1. hexagonal 2H-MoTe₂ (P63/mmc) with Mo sites 4.17% occupied by Os (5.4×10²⁰ dopants/cm³), bulk layered crystal, periodic array of neutral dopants, at the undoped r2SCAN+rVV10 lattice, site symmetry mm2: r2SCAN+rVV10 (remark: not checked against measurements) mean nearest-neighbor distance of Os 2.677 Å, shortest nearest-neighbor distance of Os 2.603 Å, longest nearest-neighbor distance of Os 2.714 Å, displacement of Os from the lattice site 0.36 Å, mean nearest-neighbor distance of the replaced atom in the undoped host 2.722 Å, mean linear lattice strain if the cell were freed 0.035 %